Computed values

Within Stillinger-Weber (force field), Zn5Hg2SeTe6 (Imm2) is found to have a volume of 28.9 Å³ per atom. Within DFT (LDA), hexagonal BN (-0.5% biaxial strain in the (0001) plane) is found to have an energy relative to the unstrained cell of 1.562 meV/atom and a mean in-plane stress, positive in tension of -5.791 GPa. Within MACE-MPA-0 (machine-learned potential), Mg3Sb2P4 (P-43m) is found to have a bulk modulus of 48 GPa. Within DFT-PBE, Sr2TiRuO6 (P4/mbm) is found to have a density of states within about 0.4 eV of the Fermi level of 0.265 states/eV per atom, a spin polarisation near the Fermi level of -24.55 % and a largest spin moment on one atom of 1.233 μB.